Calculated properties

subsurface interstitial H under the ferromagnetic Co(0001) surface, the most weakly bound atom of an adsorbed layer of 14.7 H atoms/nm² (7 per cell), with the others left on the surface, most stable site up to 2.15 Å deep by r²SCAN+rVV10 on rescaled rev-vdW-DF2 geometries (remark: the same calculation in rev-vdW-DF2 missed its lab check on pure metals) -> energy relative to the adsorbed state H* 0.59 eV
Sc-terminated ScSi(010) with subsurface interstitial H, axes c < a < b, the most weakly bound atom of an adsorbed layer of 10.3 H atoms/nm² (6 per cell), with the others left on the surface, most stable site up to 2.15 Å deep by RPBE on rescaled rev-vdW-DF2 geometries (remark: the same calculation in rev-vdW-DF2 missed its lab check on pure metals) -> energy relative to the adsorbed state H* 0.59 eV
interstitial H beneath the TiN(100) surface, areal hydrogen concentration 1.4 nm⁻², lowest-energy configuration with the atom 2.15–4.3 Å below the surface by BEEF-vdW on rescaled rev-vdW-DF2 geometries (remark: the same calculation in rev-vdW-DF2 missed its lab check on pure metals; reference state: run without spin, though it may be magnetic) -> energy relative to the adsorbed state H* 2.10 eV
subsurface interstitial H under the Si/Ti-terminated TiSi(210) surface, axes b < c < a, the most weakly bound atom of an adsorbed layer of 10.3 H atoms/nm² (10 per cell), with the others left on the surface, most stable site up to 2.15 Å deep by r²SCAN+rVV10 on rescaled rev-vdW-DF2 geometries (remark: the same calculation in rev-vdW-DF2 missed its lab check on pure metals) -> energy relative to the adsorbed state H* 0.00 eV